Simulation summary

r²SCAN+rVV10 gives amorphous Si$_{0.09}$B$_{0.58}$H$_{0.33}$ (1.526 g/cm3) (remark: a learned potential made the glass; this method failed its lab check; its conductivities tend to be low) a κ$_{AF}$(100 K) of 0.206 W/(m K), a κ$_{AF}$(150 K) of 0.278 W/(m K), a κ$_{AF}$(200 K) of 0.331 W/(m K), a κ$_{AF}$(250 K) of 0.372 W/(m K), a κ$_{AF}$(400 K) of 0.448 W/(m K) and a κ$_{AF}$(500 K) of 0.475 W/(m K).